Calculated properties

formula, case, functional, remark, average bond length for the stretching mode [Å], axial component of the bond's Cartesian interatomic force constant [eV/Å²], portion of the band attributable to the stated motion [%]
amorphous SiO2 surface carrying 4.1 × 10¹⁴ OH/cm², "band of the C-C stretch of CH2 bonded to C and Si (mixed with the C-C stretch of CH3 bonded to C; rock of CH3 bonded to C; one mode per cell) at the reacting site before the step O-H* + O-Si(nPr)Cl2* → (O)2Si(nPr)Cl* + HCl (earlier: Si(nPr)Cl3 binds at O-H and loses Cl as HCl), supercell cross-section 1.5 nm²", r2SCAN+rVV10, "one small patch, and a learned potential made the glass", 1.536, 16.1, 37